Calculated properties

- Sc6AsS4 (Cmcm, No. 63): DFT-HSE06 calculated VBM–CBM gap 0.00 eV
- RbMnPuCl6 (P-31c, No. 163): DFT-HSE06 calculated VBM–CBM gap 3.60 eV